| compound | symmetry | functional | result |
|---|---|---|---|
| Rh4PdPt3 | C2/m | r2SCAN meta-GGA | EFG V_zz (Pd) 1.07 ×10²¹ V/m²; electric field gradient asymmetry η at the palladium nucleus 0.03; unsigned quadrupole coupling constant (QCC) of Pd 17.1 MHz; maximum palladium nuclear quadrupole resonance (NQR) frequency 5.13 MHz |
| Ta3Pt2N | P4132 | r2SCAN meta-GGA | average net Bader charge per Ta atom 1.44 e; average net Bader charge per Pt atom -1.26 e; average net Bader charge per N atom -1.79 e |
| beryllium zinc tin arsenide (BeZnSn2As4) | I-42m | r2SCAN meta-GGA | energy separation ΔE to the next valence band 0.00 eV |
| C7H9FN2O2 | P-1 | r2SCAN+rVV10 | electron effective mass m* 2.80 m₀ |
| Ti-Nb-Al compound Ti8Nb6Al | R-3 | r2SCAN meta-GGA | second-order elastic constant C11 183 GPa; second-order elastic constant C12 105 GPa; second-order elastic constant C13 98.7 GPa; second-order elastic constant C33 154 GPa; second-order elastic constant C44 33.4 GPa; second-order elastic constant C14 1.2 GPa |
| Pd-Pt compound PdPt | I4_1/amd | r2SCAN meta-GGA | real part of the dielectric function at 633 nm -22; imaginary part of the relative permittivity at 633 nm 22 |
| Pt-Cu-Zn compound Pt2Cu3Zn6 | P1 | r2SCAN meta-GGA | free-carrier plasma energy without interband screening 6.53 eV; lowest principal unscreened plasma frequency 5.99 eV; lowest plasmon energy 12.57 eV; Q_LSP (−ε′/ε″) at 633 nm 1.2; solar energy absorption of an opaque layer 27 %; visible light transmission (VLT) through a 10 nm film 33 % |
| Y4AuSeS2 | P2/m | r2SCAN meta-GGA | mean atomic volume 23.1 A^3/atom |
| Ba2Pt4Sn3Bi | P-4m2 | r2SCAN meta-GGA | unsigned quadrupole coupling constant (QCC) of Bi 373 MHz; maximum bismuth nuclear quadrupole resonance (NQR) frequency 62.2 MHz |
| V-W-Mo compound VW2Mo | F-43m | r2SCAN meta-GGA | V 3d orbital occupancy per atom 3.9; vanadium 3d band centre (filled states only, Fermi level at zero) -1.79 eV; W 5d orbital occupancy per atom 4.9; tungsten 5d band centre (filled states only, Fermi level at zero) -2.70 eV; Mo 4d orbital occupancy per atom 5.3; molybdenum 4d band centre (filled states only, Fermi level at zero) -2.60 eV |
| iron aluminum germanide (Fe2AlGe) | Pm-3m | r2SCAN meta-GGA | average net Bader charge per Fe atom -0.80 e; average net Bader charge per Al atom 1.79 e; average net Bader charge per Ge atom -0.20 e |
| AsGaSc4Se2 | P2/m | r2SCAN meta-GGA | absorption cross section per unit volume of a small sphere in water from 400 to 700 nm 18 μm²/μm³; absorption cross section per unit volume of a small sphere in water from 700 to 1350 nm 8.1 μm²/μm³ |